DFT results

DFT (r2SCAN) predicts that SnNiTl₂Te₄ (space group I4̄2m) (remark: doubtful: it relaxed to a cell whose proportions differ from the given one's by over 8%) has a V/N of 32 Å3/atom.
DFT (PBE) predicts that GeSi₅C₆ (space group P31m) has a V/N of 11 Å3/atom.
DFT (PBE) predicts that Zn₂CdMgO₄ (space group Amm2) (-0.75% strain applied along the [010] axis) (remark: doubtful) has a total (electronic + ionic) dielectric constant of 10.
SevenNet-0 (machine-learned potential) gives SnSiO₄ (space group I4̄m2) a lowest q = 0 optical phonon frequency ν_opt (minus sign if imaginary) of 13.89 cm-1.
DFT (PBE) predicts that Al₇Co₄Ir (space group Pmmm) (-1% equibiaxial strain in (001)) has a d_max from Co to its first coordination shell of 2.714 Å and a strain perpendicular to the (001) plane of 0.388 %.
rev-vdW-DF2 gives η-Hf₃N₂ (space group R3̄m) (+2% equibiaxial strain in (0001)) a V/N of 14 Å3/atom.
PBE+rVV10L predicts that FeSeS (space group Pmn2₁) (+2.4% equibiaxial strain in (100)) has a strain energy per atom of 14.91 meV/atom and a mean in-plane stress σ∥ (positive = tensile) of 6.489 GPa.
DFT (PBEsol) predicts that Nb₂Ta₃Hf₂C₇ (space group I4mm) (-1% equibiaxial strain in (001)) has a lattice parameter a of 3.141 Å, a c of 31.51 Å, a density ρ of 12.50 g/cm3, a mean NN distance of 2.212 Å, a shortest Hf–X distance (X in the first shell) of 2.221 Å and a d_max from Hf to its first coordination shell of 2.299 Å.
DFT (PBEsol) gives Al₂GaScN₄ (space group P4̄2m) (-1.6% equibiaxial strain in (001)) a strain energy per atom of 4.001 meV/atom and a mean in-plane stress σ∥ (positive = tensile) of -3.455 GPa.
DFT (r2SCAN) gives Ta₂AlLaSe₈ (space group C2) a V/N of 26 Å3/atom.
LAK predicts that NbW3S7Se (space group P3m1) has a density of states within about 0.4 eV of the Fermi energy of 0.202 states/eV per atom.
DFT (r2SCAN) gives GaBN₂ (space group P3m1) (remark: without LO-TO splitting) a highest phonon wavenumber at q = 0 (without LO–TO splitting) of 1056 cm-1.
DFT (r2SCAN) gives Ni (space group Fm-3m) (+1.5% biaxial strain in the (001) plane) a net magnetic moment μ of 0.7 μB/atom. Experiment gives unstrained Ni (Fm-3m) a saturation moment per atom of 0.6 μB (bulk).
DFT (PBE) gives Sc₃InO₆ (space group Cm) a density ρ of 4.205 g/cm3, a mean NN distance of 2.026 Å, a lattice parameter a of 13.28 Å, a b-axis length of 3.329 Å, a c of 6.377 Å and a conventional unit cell angle β of 104.5 deg.
DFT (PBE) gives Cu3Au-type InLa₃ (+2% equibiaxial strain in (110)) (remark: without LO-TO splitting) a highest phonon wavenumber at q = 0 (without LO–TO splitting) of 100 cm-1.
DFT (PBE) gives Zn₃In (space group Pmm2) a calculated VBM–CBM gap of 0.0 eV.